anatase TiO2 with 2 Ga for Ti and 1 O vacancy in 8 formula units, lowest arrangement found, stress-free, space group C2/m, the ideal anatase cell's axes a ≤ b by DFT-PBEsol (remark: not checked against measurements; the anatase cell is probably only metastable) -> a 3.629 angstrom, b-axis length 3.863 angstrom, unit-cell dimension c 10.027 angstrom, volume per f.u. 35.07 Å^3, largest absolute difference between a cell angle and 90° 3.8 deg